Calculated properties

Ca5Al5Sn [P-6m2] by r2SCAN → formation energy E_f of the most favorable swap defect between two different elements 0.89 eV